Calculated properties

With HSE06 hybrid DFT, we obtain for the point defect Co_{In} in bixbyite In2O3 [#206] (charge 0, spin 2, on the In site with 6 O at a mean 2.18 Å, about S6 symmetry, nucleus: In with 6 O at 2.13 to 2.24 Å, 3.81 Å from the atom with the most spin, mean of 6 alike) (remark: the sign means little, as η is near 1) a CQ(¹¹⁵In) of 115 MHz and an EFG asymmetry parameter η of 0.93.